MnP, (100) film, about 10 Å thick / r²SCAN / magnetic moment 1.11 μB per atom